Calculated properties

Q: What does SCAN+rVV10 give for cubic Lu$_{3}$MgO (No. 221) (+3% biaxial strain in the (111) plane)?
A: The cell volume per atom is 21.0 Å³/atom.